{"formula": "TiTa2Si2C5", "sg": "P3m1", "xc": "LDA", "calculated electronic band gap [eV]": 0.00}
{"formula": "Ru2CuAl3", "sg": "P3m1", "case": "on the lattice of Ag2CuAl3", "xc": "WC", "calculated electronic band gap [eV]": 0.00}
{"formula": "orthorhombic RbNaAuSb", "sg": "No. 40", "xc": "r²SCAN", "calculated electronic band gap [eV]": 1.08}
{"formula": "tetragonal ordered Sn0.5Ge0.5O", "sg": "No. 99", "case": "-4.5% biaxial strain parallel to (001)", "xc": "HSE12", "calculated electronic band gap [eV]": 0.99}
{"formula": "AuGaSTe", "sg": "Cc", "xc": "HSE06", "calculated electronic band gap [eV]": 2.45}
{"formula": "Cu2ZnSnS4", "sg": "I-42m", "case": "+1.5% uniaxial strain along [100]", "xc": "HSE06", "calculated electronic band gap [eV]": 1.12}
{"formula": "monoclinic Ag3AlGa2O6", "sg": "No. 12", "xc": "LDA", "calculated electronic band gap [eV]": 0.33}
{"formula": "tetragonal NaInGeO4", "sg": "No. 82", "xc": "DD-RSH-CAM", "calculated electronic band gap [eV]": 6.46}